film of tetragonal BaTiO3 (110) on Ba2ZrO4 (001) by r2SCAN+rVV10 with HSE06 band edges -> valence band offset of BaTiO3 with respect to Ba2ZrO4 -1.02 eV, conduction band offset of BaTiO3 with respect to Ba2ZrO4 -2.34 eV
Pnma SrTa2O6(001) on F-43m InAs(110) by r2SCAN+rVV10 -> work of separation 0.478 J/m2, closest atomic contact across the interface 2.32 Å, dipole potential step across the interface -0.414 eV
film of TaSb2 (001) on Gd2Sn2O7 (110) by r2SCAN+rVV10 with HSE06 band edges (remark: this method failed a lab check: a barrier's change between two metals on one substrate; 4f levels left out) -> n-type SBH 1.96 eV, p-type SBH 2.60 eV
film of TiN (100) on HgF2 (100) by r2SCAN+rVV10 with HSE06 band edges (remark: this method failed a lab check: a barrier's change between two metals on one substrate) -> n-type SBH 0.245 eV, p-type SBH 2.24 eV
Fm-3m BaSe(100) on P-3m1 Pr2O3(0001) by r2SCAN+rVV10 with HSE06 band edges (remark: 4f levels left out) -> valence band offset of BaSe with respect to Pr2O3 1.29 eV, conduction band offset of BaSe with respect to Pr2O3 -1.24 eV
Ni (111)/HfO2 (001) (tetragonal zirconia structure) stack by r2SCAN+rVV10 with HSE06 band edges -> n-type SBH 2.00 eV [expt.: Ni on HfO2: Schottky barrier for electrons 3.4 eV (ALD film on (100) Si, internal photoemission)]
TiAl (101)/Sr-terminated SrHfO3 (010) (orthorhombic perovskite type) stack by r2SCAN+rVV10 -> equilibrium interface separation d_eq 2.34 Å
Pnma Fe3C(110) on P-3m1 SrMg2As2(10-11) by r2SCAN+rVV10 (remark: this method failed a lab check: work of separation) -> work of separation 1.45 J/m2
film of InGaO3 (11-20) on Cu3TaTe4 (100) by r2SCAN+rVV10 with HSE06 band edges -> valence band offset of InGaO3 with respect to Cu3TaTe4 -1.94 eV, conduction band offset of InGaO3 with respect to Cu3TaTe4 -0.281 eV
VH2 (111)/InF3 (01-12) stack, coincidence cell 2 by r2SCAN+rVV10 (remark: this method failed a lab check: work of separation) -> work of separation 1.09 J/m2
Sm2O2S (01-11)/RbLaO2 (10-14) stack by r2SCAN+rVV10 -> work of separation 0.821 J/m2, closest atomic contact across the interface 2.33 Å, dipole potential step across the interface 1.78 eV
Ta3B2 (100)/TiAlN2 (001) [rock salt (100)] stack by r2SCAN+rVV10 -> work of separation 2.79 J/m2, closest atomic contact across the interface 2.10 Å, V_CPD 1.66 eV